Computed values

DFT-PBEsol gives migration of the Pd(Pt)–V(Pt) pair in Pt (path: the lowest for long-range travel) (remark: a rival form or path lies close; this method missed its lab check) a migration volume (positive if pressure raises the barrier) of 2.7 Å³, a slope of the migration barrier with tensile biaxial strain in the (111) plane (minimum over orientations) of -58 meV/%, a slope of the migration barrier with tensile biaxial strain in the (111) plane (maximum over orientations) of -19 meV/%, a slope of the migration barrier with tensile strain under uniaxial stress along [100] (minimum over orientations) of -103 meV/% and a slope of the migration barrier with tensile strain under uniaxial stress along [100] (maximum over orientations) of 45 meV/%.
r2SCAN ΔSCF gives an O atom (neighbours Ga at 1.85 Å (which has 4 O), Ga at 1.88 Å (5 O), In at 2.21 Å (5 O); 3.9 Å from the defect) at an O vacancy (charge +2; the missing O was bonded to 2 In and 1 Ga; nearest metals In at 2.1 Å, In at 2.7 Å, Ga at 3.0 Å, Ga at 3.0 Å and Ga at 3.2 Å) in amorphous indium gallium oxide with an atomic In:Ga ratio of 1:1 (remark: not checked against measurements; a learned potential made the glass; includes a lasting rearrangement of the glass; without the cell's charged background, about 0.2 eV higher per unit of positive charge) a core-level O 1s binding-energy shift (relative to its element's mean in the defect-free film) of -0.02 eV.
transition-state theory on RPBE//r2SCAN+rVV10 predicts that the reaction PH2C(CH3)3(g) → PHC(CH3)3* + H* (dissociative adsorption) at the two atoms of one dimer (bare As and bare As) on clean GaAs(001)-β2(2×4) (the dimer is a top one, 2.55 nm² cell) (remark: r2SCAN+rVV10 missed its lab check on barriers; the adsorbed state is at another site) has a log10 of the rate constant of crossing the barrier in s⁻¹ (from the adsorbed state, 400 °C) of 1.6, a log10 of the rate constant of crossing the barrier in s⁻¹ (from the adsorbed state, 550 °C) of 3.6 and a log10 of the rate constant of crossing the barrier in s⁻¹ (from the adsorbed state, 700 °C) of 5.0.
DFT (LDA) predicts that Mg-doped wurtzite BeO with Mg on 4.17% of cation sites (stress-free, one quasi-random Be46Mg2O48 cell, uniform polarization reversal through the layered hexagonal structure) has a spontaneous polarization (half the charge switched along c) of 123.6 μC/cm².